Calculated properties

PBEsol gives the (001) surface plane of orthorhombic In₆Zr₅Y (Immm, #71) (20.0 Å film) a surface energy per unit area of 1.46 J/m².
r²SCAN predicts that the (100) surface plane of tetragonal Hg₂AgBSe₄ (I4̄, #82) (14.4 Å film) has a surface energy per unit area of 0.41 J/m².
MACE-MPA-0+D3(BJ) (machine-learned potential) gives the (11-20) surface of Sr3NBi (P63/mmc) (14.5 Å film) a surface energy per unit area of 0.74 J/m².
PBEsol gives the (100) surface plane of tetragonal InAg₃Ca (I4mm, #107) (6.2 Å film) a surface energy per unit area of 0.88 J/m².
PET-OMat-S (machine-learned potential) predicts that the (001) surface plane of orthorhombic MoTi₂C₃ (Pnma, #62) (9.1 Å film) has a surface energy per unit area of 3.06 J/m².
N12 predicts that the (110) surface plane of orthorhombic TiHfSi₄ (Pmma, #51) (7.6 Å film) (remark: doubtful: it includes the strain energy of another functional's geometry) has a surface energy per unit area of 2.11 J/m².
vdW-DF2 gives the (112̄0) surface plane of hexagonal Y₂TeS (P6₃/mmc, #194) (8.0 Å film) (remark: doubtful: it includes the strain energy of another functional's geometry) a surface energy per unit area of 0.84 J/m².
r²SCAN gives the (110) surface plane of tetragonal Ag₄YLa₅ (P4/mmm, #123) (7.9 Å film) a surface energy per unit area of 0.83 J/m².
HSE06 predicts that the (010) surface plane of monoclinic KGeF₂Cl (P2₁/m, #11) (11.7 Å film) has a surface energy per unit area of 0.10 J/m².
LDA predicts that the (0001) surface plane of D019 PtCo₃ (P6₃/mmc, #194) (8.2 Å film) (remark: doubtful: it includes the strain energy of another functional's geometry) has a surface energy per unit area of 2.56 J/m².
r²SCAN+D4 predicts that the (010) surface of Ga3P2As (Cc) (17.5 Å film) has a surface energy per unit area of 0.97 J/m².
HSE06 predicts that the (110) surface plane of monoclinic RuSbAs (P2₁/c, #14) (12.4 Å film) (remark: doubtful: it includes the strain energy of another functional's geometry) has a surface energy per unit area of 1.65 J/m².
LDA gives the (100) surface plane of tetragonal ZnScMg₂ (I4/mmm, #139) (6.8 Å film) (remark: doubtful: it includes the strain energy of another functional's geometry) a surface energy per unit area of 1.21 J/m².
r²SCAN+SOC predicts that the (112̄0) surface plane of rhombohedral RuTi₄ (R3̄m, #166) (4.4 Å film) (remark: doubtful: it includes the strain energy of another functional's geometry) has a surface energy per unit area of 2.15 J/m².
SevenNet-l3i5 (machine-learned potential) predicts that the (001) surface of CeNbO4 (I41/a) (11.2 Å film) has a surface energy per unit area of 0.64 J/m².
LDA predicts that the (010) surface plane of orthorhombic Ga₂CaSr (Amm2, #38) (8.2 Å film) (remark: doubtful: it includes the strain energy of another functional's geometry) has a surface energy per unit area of 0.90 J/m².
HISS gives the (112̄0) surface plane of trigonal Ca₂SF₂ (P3̄m1, #164) (9.7 Å film) (remark: doubtful: it includes the strain energy of another functional's geometry) a surface energy per unit area of 0.76 J/m².
PBEsol gives the (101̄0) surface plane of rhombohedral Bi₂SrLi₄ (R3̄m, #166) (4.1 Å film) a surface energy per unit area of 0.69 J/m².
HSE06 gives the (100) surface plane of orthorhombic ZnCd₂Mg₂S₅ (Imm2, #44) (4.0 Å film) a surface energy per unit area of 0.41 J/m².
HSE06 gives the (112̄0) surface plane of trigonal Cu₂CaBaSi₂ (P3̄m1, #164) (6.1 Å film) (remark: doubtful: it includes the strain energy of another functional's geometry) a surface energy per unit area of 0.89 J/m².
PBEsol predicts that the (100) surface plane of monoclinic AgIBr₂ (C2/m, #12) (14.7 Å film) has a surface energy per unit area of 0.09 J/m².
PET-MAD-S 1.6 (machine-learned potential) predicts that the (010) surface of Sr3ZnIn (Cmcm) (10.8 Å film) has a surface energy per unit area of 0.34 J/m².
HSEsol predicts that the (100) surface of Ta2Mo (C2/m) (12.0 Å film) (remark: doubtful: it includes the strain energy of another functional's geometry) has a surface energy per unit area of 3.49 J/m².
PET-OMat-S (machine-learned potential) gives the (101) surface plane of tetragonal InY₈Se₄ (I4/m, #87) (7.5 Å film) a surface energy per unit area of 0.83 J/m².
GAM gives the (110) surface plane of orthorhombic Cu₅AgNi₂ (Pmm2, #25) (10.4 Å film) (remark: doubtful: it includes the strain energy of another functional's geometry) a surface energy per unit area of 1.20 J/m².
PBEsol predicts that the (100) surface of TeO2 (Ima2) (10.4 Å film) (remark: doubtful: the cells may differ in a second way, such as a distortion that only some of them made, so their differences needn't come from the stated change) has a surface energy per unit area of 0.43 J/m².
r²SCAN+SOC predicts that the (001) surface of Pt2Ag (P21/m) (8.3 Å film) (remark: doubtful: it includes the strain energy of another functional's geometry) has a surface energy per unit area of 1.57 J/m².
PBEsol predicts that the (110) surface plane of tetragonal Fe₂MoV (P4/mmm, #123) (5.8 Å film) (remark: doubtful) has a surface energy per unit area of 3.11 J/m².
r²SCAN gives the (001) surface of LiTiSi2O6 (C2/c) (9.9 Å film) a surface energy per unit area of 1.70 J/m².
PET-OMat-S (machine-learned potential) predicts that the (112̄0) surface plane of hexagonal GaInV₄C₂ (P6̄m2, #187) (5.9 Å film) has a surface energy per unit area of 2.36 J/m².
r²SCAN gives the (110) surface plane of tetragonal Al₂Ni₂PtRu (P4mm, #99) (9.9 Å film) a surface energy per unit area of 1.97 J/m².
rMS-RPBEl gives the (010) surface of Rb2LiAs (Cmcm) (20.5 Å film) (remark: doubtful: it includes the strain energy of another functional's geometry) a surface energy per unit area of 0.45 J/m².